DFT results

Within HSE, cubic NaTl₂BiCl₆ (sodium thallium bismuth chloride) [Fm-3m, no. 225] is found to have a calculated band gap of 4.39 eV.
Within r²SCAN, cubic CoPtBe₂ intermetallic [Fm-3m, no. 225] is found to have a resistivity at 300 K of a square wire 8 nm wide in r2SCAN of 12.7 μΩ cm.
monoclinic AgPS₃ [C2/m, no. 12] was studied in r2SCAN+D4, where its magnetic moment equals 0.00 μB/atom.
Within r²SCAN, tetragonal LaAgMo₂O₈ (lanthanum silver molybdenum oxide) [I-4, no. 82] is found to have a formation energy of -2.35 eV/atom.
Within perturbation theory (r2SCAN), KBeB2N3 [Cmcm] (temperature: 300, bands: hse06, carriers: holes, doping: 19) is found to have an electronic permittivity, as AMSET was given it of 3.2.
rhombohedral KLi₂Cu₃As₂ (potassium lithium copper arsenide) [R-3m, no. 166] (temperature: 600, bands: hse06, doping: 20) was studied in Boltzmann transport with scattering in proportion to the density of states (r2SCAN's bands fitted to HSE06's, with spin-orbit coupling), where its Seebeck coefficient with 10²⁰ electrons per cm³ at 600 K, with scattering in proportion to the density of states equals -166 μV/K and its Seebeck coefficient with 10²⁰ holes per cm³ at 600 K, with scattering in proportion to the density of states equals 58 μV/K.
Within r2SCAN+rVV10, alpha-As₂Te₃ is found to have a calculated Kane energy of the transition across the least direct gap of 2.27 eV and a calculated height of the onset of absorption above the band gap of 0.13 eV.
Measurements on Al2O3 (phase not stated) find a static permittivity of 9.4 (at 0.1 GHz). orthorhombic Al₂O₃ (aluminum oxide) [Cmc2₁, no. 36] was studied in r²SCAN, where its static dielectric constant equals 13.3.
Within r2SCAN+rVV10, Tl2PbF4 [I4/mmm] is found to have a magnetic moment of 0.00 μB/atom.
orthorhombic GaSeCl [Pca2₁, no. 29] was studied in HSE06+D3, where its volume equals 25.1 Å³/atom.
rhombohedral TlBiSe₂ (thallium bismuth selenide) [R-3m, no. 166] was studied in r²SCAN, where its volume equals 30.2 Å³/atom.
Within r²SCAN, orthorhombic Ag₂PbBr₄ (silver lead bromide) [Cmmm, no. 65] is found to have a volume of 28.9 Å³/atom.
monoclinic Re₂RuB (rhenium ruthenium boride) [C2/m, no. 12] was studied in r²SCAN, where its density equals 16.55 g/cm³, its energy above competing phases equals 18 meV/atom, its cohesive energy equals 7.11 eV/atom and its states at Fermi level equals 0.43 per eV per atom.
Within r²SCAN, tetragonal NaB₅C [P4mm, no. 99] is found to have a formation energy of -0.18 eV/atom.
In experiments on Sr(IO3)2 (P-1), the formation enthalpy is -1019.2 kJ/mol, or -1.1737 eV/atom (298 K). trigonal Sr(IO₃)₂ [P-3, no. 147] was studied in r2SCAN+rVV10, where its formation energy equals -1.16 eV/atom.
tetragonal RhZn₂ intermetallic [I4/mmm, no. 139] was studied in r²SCAN, where its energy above competing phases equals 55 meV/atom and its states at Fermi level equals 0.24 per eV per atom.
monoclinic BiGaO₃ (bismuth gallium oxide) [Cm, no. 8] was studied in r²SCAN, where its electronic permittivity by r2SCAN equals 5.08.
Within r²SCAN, elpasolite Cs2KInF6 [Fm-3m] is found to have a volume of 19.9 Å³/atom.
Within DD-r2SCANH with spin-orbit coupling, Li2TaSbO6 [P2/c] is found to have an excess of the least direct gap over the band gap by DD-r2SCANH of 0.00 eV.
Ni3InPbS2 [R-3m] was studied in phonons alone in PBEsol, at 300 K, where its mean free path of electrons at 300 K equals 5.6 nm.
rhombohedral Pd₃TlInS₂ (palladium thallium indium sulfide) [R-3m, no. 166] was studied in r²SCAN, where its magnetic moment equals 0.00 μB/atom.
Within anisotropic Eliashberg theory in PBEsol, Li5La3 [P4/mmm] is found to have a superconducting temperature by anisotropic Eliashberg theory of 5.0 K.
Within r²SCAN, orthorhombic RbNbMoO₆ (rubidium niobium molybdenum oxide) [Ima2, no. 46] is found to have a formation energy of -2.49 eV/atom.
monoclinic BiO(IO₃) [P2₁/c, no. 14] was studied in r2SCAN, of the electrons alone, at long wavelengths, where its refractive index equals 2.295 and its birefringence equals 0.193.